Within r2SCAN+rVV10, Na4ZnP2 [R-3m] is found to have a mean atoms-in-molecules (AIM) charge on Na of 0.81 e, a mean atoms-in-molecules (AIM) charge on Zn of 0.11 e and a mean atoms-in-molecules (AIM) charge on P of -1.68 e.

Within r2SCAN, Sc5CoNi4 [P4/mmm] (remark: metallic, and in good metals electrons carry most of the heat) is found to have a B/G ratio of 2.18, a longitudinal sound velocity of 5.72 km/s, a transverse wave speed cT of 3.05 km/s, a mean sound velocity vm of 3.41 km/s, a characteristic Debye temperature Θ of 407 K and a minimum phonon thermal conductivity of 1.1 W/m·K.

Within r2SCAN, PdPt3Ga4 [R3] is found to have a Pd-4d N(EF) per eV per Pd atom of 0.14, a Pt-5d N(EF) per eV per Pt atom of 0.18, a Ga-4s N(EF) per eV per Ga atom of 0.047 and a Ga-4p N(EF) per eV per Ga atom of 0.17.

Within r2SCAN, LaTiNbGe2 [I-4m2] is found to have a Ti quadrupolar coupling magnitude of 11.7 MHz, a highest ν_NQR(Ti) of 2.49 MHz, a Nb-site Vzz of -0.98 ×10²¹ V/m², a η of the EFG at Nb of 0.37, a Nb quadrupolar coupling magnitude of 7.61 MHz and a highest ν_NQR(Nb) of 1.25 MHz.

Within r2SCAN, AmSeS [P2_1/c] is found to have a free-carrier plasma frequency of 3.21 eV, a Fermi velocity vF (rms) of 2.83 ×10⁵ m/s, a ρ0 × λ of 22.5 ×10⁻¹⁶ Ω m², a smallest principal plasma frequency of 1.41 eV, a maximum plasma energy ħω_p of 4.03 eV and a ρλ product along the best axis of 19.0 ×10⁻¹⁶ Ω m².

Y2Cu2Ga [Cmmm] was studied in r2SCAN, where its K0 equals 78 GPa.

TaP4 [C2/c] was studied in r2SCAN, where its volume-normalised absorption cross-section of a small spherical particle in water over 400–700 nm equals 12 μm²/μm³ and its volume-normalised absorption cross-section of a small spherical particle in water over 700–1350 nm equals 6.7 μm²/μm³.

Zn3In2O6 [P2_1/m] was studied in r2SCAN shifted to the HSE06 gap, where its n(589 nm, E ⊥ ab) equals 2.04, its real part of the refractive index for E ∥ b at 589 nm equals 2.09 and its index of refraction along a at a wavelength of 589 nm equals 2.09.

Mo2GaC [R3m] was studied in r2SCAN, where its G-modulus equals 119 GPa, its elastic modulus equals 299 GPa, its negative ratio of transverse to axial strain equals 0.26, its theoretical density equals 8.64 g/cm^3, its K equals 209 GPa and its universal anisotropy factor AU equals 0.26. Measurements on Mo2GaC (P63/mmc) find a density of 8.79 g/cm³ (theoretical density from lattice parameters).

Fr5Sb2Br12 [C2/m] was studied in r2SCAN+rVV10, where its electron occupation of the 5s subshell per antimony atom equals 1.9, its barycentre of the filled part of the Sb 5s band referenced to the Fermi energy equals -8.15 eV, its electron occupation of the 5p subshell per antimony atom equals 2.2, its electron occupation of the 4p subshell per bromine atom equals 5.5 and its barycentre of the filled part of the Br 4p band referenced to the Fermi energy equals -2.06 eV.

Within r2SCAN+rVV10, Nb3WSe8 [Cm] is found to have a formation energy per atom of -0.90 eV per atom.

RbK2TaTe4 [I-42m] was studied in r2SCAN+rVV10, where its Rb-site Vzz equals -4.76 ×10²¹ V/m², its η of the EFG at Rb equals 0.00, its Rb quadrupolar coupling magnitude equals 15.4 MHz, its highest ν_NQR(Rb) equals 7.68 MHz, its K-site Vzz equals -2.14 ×10²¹ V/m² and its η of the EFG at K equals 0.14.

Within r2SCAN, Hf2CrAl3 [R-3m] is found to have a theoretical band-gap energy of 0.00 eV.

Ag2Zn3Al7 [P2/m] was studied in r2SCAN, where its Ag–Zn nearest-neighbor distance equals 2.68 angstrom, its Ag–Al nearest-neighbor distance equals 2.70 angstrom and its Zn–Al nearest-neighbor distance equals 2.72 angstrom.

Rh3PdPt4 [I4/mmm] was studied in r2SCAN, where its formation energy per atom equals -0.02 eV per atom.

Pb2InBr5 [P2_1/c] was studied in r2SCAN+rVV10, where its B/G ratio equals 2.30, its longitudinal sound velocity equals 2.59 km/s, its transverse wave speed cT equals 1.36 km/s, its mean sound velocity vm equals 1.52 km/s, its characteristic Debye temperature Θ equals 144 K and its minimum phonon thermal conductivity equals 0.30 W/m·K.